At the r2SCAN level, an O atom (bonded to 1 In, 1 Ga and 1 Zn; to 1 In, 2 Ga and 1 Zn without the defect; 2.42 Å from the defect) at an O vacancy (charge +2; the missing O was bonded to 2 In and 1 Zn; nearest metals Zn at 2.4 Å, Zn at 2.8 Å, In at 2.9 Å, Ga at 3.9 Å and Zn at 4.0 Å) in low-density non-crystalline InGaZnO4 (mass density 4.75 g/cm³) (remark: not checked against measurements; a learned potential made the glass; includes a lasting rearrangement of the glass; without the cell's charged background, about 0.2 eV higher per unit of positive charge; with the core hole its sign may differ) shows an initial-state contribution to the O 1s binding energy shift from the average over O atoms in the defect-free film of 0.25 eV and a change in the atom's initial-state O 1s binding energy on introducing the defect of -0.40 eV.